Simulation summary

A Zn atom (bonded to 4 O at 1.91 to 2.03 Å) in InGaZnO₄ in the amorphous phase (defect-free, quenched sample 4) was studied in HSE06 on r2SCAN geometries (remark: such values missed their lab check; a learned potential made the glass), where its ⁶⁷Zn quadrupole coupling C_Q (eQV_zz/h) equals 17.0 MHz.